Computed values

At the r²SCAN level, Sc3GaN (Cmcm) shows a mean Bader charge on scandium atoms of 1.39 e, a mean Bader charge on gallium atoms of -2.12 e and a mean Bader charge on nitrogen atoms of -2.04 e.
At the r²SCAN level, Nb4 O13 Pb3 (R3m, No. 160) shows a mean Bader charge on lead atoms of 1.41 e, a mean Bader charge on niobium atoms of 2.89 e and a mean Bader charge on oxygen atoms of -1.22 e.
At the r2SCAN+rVV10 level, NaHgGaBr4 (C2/m) shows a mean Bader charge on sodium atoms of 0.88 e, a mean Bader charge on mercury atoms of 0.00 e, a mean Bader charge on gallium atoms of 1.40 e and a mean Bader charge on bromine atoms of -0.57 e.
At the r²SCAN level, Na1 O2 Pr1 (I4_1/amd, No. 141) shows a mean Bader charge on sodium atoms of 0.86 e, a mean Bader charge on praseodymium atoms of 2.12 e and a mean Bader charge on oxygen atoms of -1.49 e.